crystal	theory	remark	result
decomposition of surface-bound SiHCl3 to surface-bound SiHCl2 and chlorine adatom on Mo(110)	optB88-vdW//rev-vdW-DF2	the same calculation in rev-vdW-DF2 missed its lab check; the path may rise further; it probably has a faster way to split; only an estimate, as no saddle converged; further bonds break past the saddle	activation barrier from the adsorbed reactant 0.12 eV; energy of the transition state relative to the gas-phase reactant -0.54 eV
decomposition of adsorbed CH2C(O)CHC(C)O to adsorbed CH2C(CH)O and adsorbed CCO on the Ru(10-11) surface	rev-vdW-DF2	this method missed its lab check	activation barrier from the adsorbed reactant 1.10 eV